Simulation summary

1. tetragonal Ta8WRe3Au12 in No. 99: r²SCAN, with independent particles film k at 365 nm 3.20, thin-film refractive index (n) at λ = 365 nm 3.39
2. cubic ErTaRu2 in No. 225: r²SCAN, with independent particles film k at 365 nm 2.65, thin-film refractive index (n) at λ = 365 nm 3.68
3. hexagonal Y5Ge3 in No. 193: r²SCAN, with independent particles film k at 365 nm 2.25, thin-film refractive index (n) at λ = 365 nm 2.31
4. HgCdAs4 in C2221: r²SCAN+rVV10 with the gap of HSE06, with independent particles film k at 365 nm 2.55, thin-film refractive index (n) at λ = 365 nm 3.38
5. orthorhombic Sc4SiS2 in No. 63: r²SCAN, with independent particles film k at 365 nm 2.07, thin-film refractive index (n) at λ = 365 nm 2.13
6. monoclinic AgSi2As3 in No. 9: r²SCAN with the gap of HSE06, with independent particles film k at 365 nm 1.86, thin-film refractive index (n) at λ = 365 nm 3.78
7. orthorhombic Cu2MgO4 in No. 29: r²SCAN with the gap of HSE06, with independent particles film k at 365 nm 1.42, thin-film refractive index (n) at λ = 365 nm 3.31
8. monoclinic DyBiSbAsSe6 in No. 11: r²SCAN with the gap of HSE06, with independent particles film k at 365 nm 2.57, thin-film refractive index (n) at λ = 365 nm 3.94
9. trigonal MgHf2RhPt2Sb3 in No. 156: r²SCAN with the gap of HSE06, with independent particles film k at 365 nm 2.29, thin-film refractive index (n) at λ = 365 nm 3.83
10. tetragonal Zr2SnO2 in No. 139: r²SCAN, with independent particles film k at 365 nm 2.33, thin-film refractive index (n) at λ = 365 nm 2.65